First-principles data

Compound	Space group	Theory	Bulk modulus K [GPa]	experimental value
Na₂ZrTeO₆	R3	r2SCAN meta-GGA	77	-
WO₃	P3̄	r2SCAN meta-GGA	68	WO3 (P21/c): bulk modulus 27 GPa
Zr3Fe5Co3Al	R3m	r2SCAN meta-GGA	139	-
Cu₂CdSiS₄	I4̄2m	r2SCAN meta-GGA	82	-